Computed values

| Crystal | System | Method | Remark | ²⁷Al isotropic hyperfine coupling constant [MHz] | Axial part b of the aluminum-27 hyperfine interaction (A∥ = A_iso + 2b) [MHz] |
|---|---|---|---|---|---|
| theta-aluminium oxide | (Hf_Al–v_Al) defect complex, charge -1, spin 1/2, on the Al site with 4 O at a mean 1.77 Å and the Al site with 6 O at a mean 1.93 Å, about Cs symmetry, nucleus: Al with 6 O at 1.80 to 2.08 Å, part of the defect, 6.32 Å from the atom with the most spin | HSE06 | the isotropic part lacks core polarization | -0.04 | 0.07 |
| 2H-aluminium nitride | Sb_N center, charge -1, spin 1/2, about Cs symmetry, nucleus: Al with 4 N at 1.86 to 1.90 Å, 4.92 Å from the atom with the most spin, mean of 2 alike | r2SCAN on HSE06 geometries | the isotropic part lacks core polarization | 43.0 | 1.55 |